diamond cubic Si, point defect Re_i, charge -1, spin 1, about Td symmetry, nucleus: Si with 4 Si at 2.31 to 2.39 Å and 1 Re at 2.46 Å, 2.46 Å from the atom with the most spin, mean of 4 alike
functional: HSE06
remark: sensitive to the k-mesh
net unpaired spin inside the atomic Voronoi polyhedron: 0.159 electrons
local s-channel spin population (PAW-sphere projection): 0.003 electrons
PAW-sphere p spin population of the atom: 0.054 electrons
d-projected spin magnetization within the atom's PAW sphere: 0.001 electrons

Ga1 In1 O4 Zn1 (space group P2/m, No. 10), point defect Ag_Ga, Ga and Zn ordered in rows, charge -1, spin 1/2, about Cs symmetry, nucleus: Ag with 5 O at 2.09 to 2.23 Å, part of the defect and with the most spin
functional: r2SCAN on HSE06 geometries
remark: transition-metal guests' couplings missed their lab check; the orbital term is left out, and may be large
isotropic component of the silver-107 hyperfine tensor: 74.6 MHz
anisotropic ¹⁰⁷Ag hyperfine constant b (A_∥ = a + 2b): -31.9 MHz

single Ni adatom on α-cristobalite SiO2(101) with 4.9 single silanols per nm², unreacted on the surface
functional: rev-vdW-DF2
remark: the same calculation in r2SCAN+rVV10 missed its lab check; the program warned about an electronic state
adatom adsorption energy vs. free atom, sign chosen so that positive means bound: 1.50 eV

adsorbate-free α-Al2O3(0001), ordered monolayer of the carboxylic acid C12H24O3 (R-COOH → RCOO* + H*, R = 11-hydroxyundecyl, H* on a surface anion), 3.41 molecules/nm², 2 per cell
functional: optB88-vdW on rev-vdW-DF2 geometries
remark: this kind of calculation missed its lab check; such changes were mostly too negative
surface-dipole contribution to the work function change on coating (vacuum-level step, no band bending): -1.33 eV

surface reaction Ta(CH3CH(CH2)CH3)Cl4(ads) → Ta(CH3C(CH2)CH3)Cl4(ads) + H(ads) on Al-terminated Al3Ta(110)
functional: RPBE//rev-vdW-DF2
remark: the barrier may be too low, as DFT didn't follow the whole path
E_TS − E_IS, with the adsorbed reactant as initial state: 1.05 eV

first intermediate in the aqueous cleavage of the Si-N bond of SiF3-N(SiH3)2 (a cluster model of silicon nitride) by water (helped by H2PO4⁻), 3 further explicit waters, etchant at 1 mol/L, associative path; at this point: adduct
functional: ωB97M-V/SMD//B3LYP-D4
WBI of the Si–N bond to the leaving group: 0.75
q_IAO(central Si): 1.95 e
partial charge on the leaving nitrogen from intrinsic atomic orbital analysis: -1.33 e
bond order (Wiberg) of the new Si–O linkage: 0.62

B-doped layered hexagonal AlN (4.17% of cation sites, layers held flat), epitaxially strained to the (0001) plane of the wurtzite phase at +1% biaxial strain, single Al46B2N48 SQS
functional: LDA
remark: not checked against measurements
energy above the wurtzite film: 334.0 meV per formula unit

non-crystalline Ga-Zn oxide of metal composition Ga:Zn = 5:1, Ga atom (bonded to 5 O; 3.88 Å from the defect) at an O vacancy (charge +2; the missing O was bonded to 2 Ga and 2 Zn; nearest metals Ga at 2.2 Å, Ga at 2.4 Å, Zn at 2.5 Å, Zn at 2.7 Å and Ga at 3.0 Å)
functional: LAK on r2SCAN geometries
remark: such values missed their lab check; a learned potential made the glass; includes a lasting rearrangement of the glass
gallium-71 quadrupolar coupling C_Q: 4.5 MHz

bare Cu(111), reaction [C6H5N]H* + RuO4 → [C6H5N]ORuO2(OH)* at a full inhibitor layer of aniline (bound by aniline → C6H6N* + ½ H2; 5.4 per nm²), 1.48 nm² cell, gas at 10 Pa
functional: transition-state theory on r2SCAN+rVV10
remark: not checked against measurements; with estimated vibrations
log10 of the net rate per site in s⁻¹ at 150 °C, ignoring competing reactions: -1.2
log10 of the net rate per site in s⁻¹ at 250 °C, ignoring competing reactions: -1.0
log10 of the net rate per site in s⁻¹ at 350 °C, ignoring competing reactions: -1.0

gas-phase Al(CH3)2Cl + Si2H6 silylation product complex before separation into Al(SiH3)(CH3)2 and SiH3Cl, singlet spin state
functional: ωB97M-V//ωB97X-D3(BJ)
remark: not checked against measurements
enthalpy relative to the separated reactants at 298 K: 53.1 kJ mol⁻¹

a-HfO2 functionalized with OH at 6.7 groups/nm², O atom (bonded to H and C, and to Hf of the surface; donating an H bond to O) of intact adsorbed MeOH, surface concentration Γ = 0.84 nm⁻²
functional: PBEsol ΔSCF on r2SCAN+rVV10 geometries
remark: its lab check passed, but had no case like this; one small patch, and a learned potential made the glass
O 1s BE (vs. E_vac of the adsorbate-free surface, one-point calibration to experiment): 537.66 eV
E_B(O 1s) − E_B(substrate O 1s): 3.15 eV

gaseous OsO2Cl2, name: dichlorodioxoosmium
functional: B2GP-PLYP-D3(BJ)//ωB97X-D3(BJ)
remark: not checked against measurements
IP_vert: 9.71 eV
adiabatic IP: 9.49 eV
vertical electron affinity: 2.03 eV
AEA: 2.59 eV
VDE (anion): 2.65 eV

gaseous PtH2, name: platinum dihydride
functional: binary-encounter-Bethe (BEB) theory on Hartree-Fock orbitals with an ωB97M-V threshold
remark: not checked against measurements; Hartree-Fock's electronic state may differ from DFT's
peak total electron-impact ionisation cross-section: 7.43 Å²
electron energy at the ionization cross section maximum: 72 eV

O–Au pair (neutral atoms, isolated), collision treated classically, repulsive wall only, lowest state found, as a function of relative translational energy
functional: scalar-relativistic CCSD(T)
remark: not checked against measurements
momentum-transfer cross section at 100 eV: 3.01 Å²
momentum-transfer cross section at 300 eV: 1.85 Å²
momentum-transfer cross section at 1000 eV: 0.973 Å²
momentum-transfer cross section at 3000 eV: 0.473 Å²

H2* → 2 H* on EtCp-precovered Ru(0001) (1.3 EtCp/nm²), lateral cell area: 1.59 nm²
functional: rev-vdW-DF2
remark: this method missed its lab check on clean surfaces' barriers
E_TS − E(separately adsorbed products): 0.70 eV
apparent activation barrier, referenced to the gas-phase reactant: -0.44 eV

zinc-blende SiC, point defect Re_C
functional: HSE06
remark: a further charge may be stable; a charge may not be stable
most positive stable charge state: 3 e

clean (001)-oriented C54 TiSi2 surface, surface Si atom (bonded to 3 Ti, and to C and Co of the adsorbate; 0.2 Å above the adsorbate-free surface's top heavy atom) beside reacted CoCp(CO)2 (split into C5H5Co (on Si and Ti), CO (on Ti) and CO (on Si and Ti)), surface concentration Γ = 0.64 nm⁻²
functional: r2SCAN on r2SCAN+rVV10 geometries
remark: the thin slab distorts; the surface is metastable, as it has a lower form; other products may be lower
Si Bader charge (ground state): 0.49 e
Bader charge of Si with the core hole (hole charge included): -0.28 e

SiGe (F-43m) at a substitutional P doping level of 2.2×10²⁰ cm⁻³ (Ge-site dopant fraction x = 0.926%), long-range-ordered alloy, regularly spaced neutral dopants, constrained to the pristine r2SCAN cell, no SO coupling
functional: r²SCAN
remark: not checked against measurements
doping-induced valence band edge shift (aligned at the host cores): -0.017 eV
unfolded spectral weight of the valence band maximum: 99 %
phosphorus character of the valence band edge: 0.3 %
ΔE_CBM (doped minus undoped, host cores aligned): -0.027 eV
Bloch character retained by the conduction band edge: 98 %
phosphorus character of the conduction band edge: 1.4 %

one Co atom on free-standing monolayer 1T-PtS2 with two S vacancies, one in each face and as close as they can be
functional: r2SCAN+rVV10
remark: this method missed its lab check; the empty opening is metastable; a lower state that displaces an atom of the sheet isn't counted
E_ads at the most favorable site, referenced to the isolated atom, positive for binding: 4.22 eV
energy at the most stable site relative to bulk Co: 0.67 eV
most favourable site energy, adatom on the perfect sheet taken as zero: -1.82 eV

As substitutional at the In site of freestanding single-layer InSe
functional: HSE06
remark: such values missed their lab check
(−/0) acceptor level above the valence band: 2.31 eV
(−/0) acceptor level below the conduction band: -0.04 eV
(0/-1) charge transition level relative to the vacuum level: -4.12 eV
(2−/−) double acceptor level above the valence band: 2.69 eV
(2−/−) double acceptor level below the conduction band: -0.42 eV
(-1/-2) charge transition level relative to the vacuum level: -3.75 eV

2H-WS2 (space group P63/mmc), Al on W's site
functional: HSE06
nearest-neighbor Al-S distance (charge state 0): 2.39 Å
magnitude of the Al displacement from its lattice site for defect charge 0: 0.04 Å
nearest-neighbor Al-S distance (charge state -1): 2.38 Å
magnitude of the Al displacement from its lattice site for defect charge -1: 0.02 Å
nearest-neighbor Al-S distance (charge state -2): 2.37 Å
magnitude of the Al displacement from its lattice site for defect charge -2: 0.03 Å

(010)-oriented monoclinic ZrO2 between two (001)-oriented TiN electrodes with O added at an areal density of 5.5 nm⁻², Zr atom (bonded to 8 O at 2.10 to 2.53 Å; 3.2 Å from the defect's centre; 3.0 Å into the monoclinic ZrO2(010) from the electrode's outer plane) at H on O's site (2.0 Å into the monoclinic ZrO2(010) from the electrode's outer plane) in a stack
functional: r²SCAN
remark: one small model of the interface; includes a wider rearrangement of the stack; atoms move off their sites
Zr Bader charge (ground state): 2.69 e
number of electrons gained by the core-ionized atom in bands within ~1 eV of E_F: 0.61

amorphous In-Ga-Zn-O (In:Ga:Zn = 5:1:3), O atom (neighbours Zn at 2.01 Å (which has 4 O), In at 2.17 Å (6 O), Zn at 2.34 Å (5 O), In at 2.43 Å (6 O), In at 2.48 Å (6 O)), quenched structure 2 without defects, reorganized into a lower-energy form, spectrum broadened by 1 eV, energy scale aligned using the measured ZnO peak
functional: r2SCAN with half a core hole
remark: such values missed their lab check; a learned potential made the glass
O K-edge absorption onset at a cross section of 0.25 Mb: 531.17 eV
intensity-weighted mean energy of the O K-edge absorption (528–548 eV): 538.06 eV
energy position of peak 1 of 3 in the O K-edge X-ray absorption near-edge structure: 533.9 eV
position of the 2nd of 3 oxygen K-edge absorption peaks: 537.4 eV
E_peak (O K-edge absorption, peak 3 of 3): 543.4 eV

bare Mo(110) slab, reaction [C4H9S]* + HfCl4 → Cl* + [C4H9S]HfCl3* at a full inhibitor layer of butanethiol (bound by BuSH → C4H9S* + ½ H2; 5.9 per nm²), less one molecule per cell,, slab cell with a surface area of 1.54 nm²
functional: optB88-vdW//r2SCAN+rVV10
remark: not checked against measurements; the top may be a constrained point on the way into the layer
transition-state energy relative to the separated reactants: 1.19 eV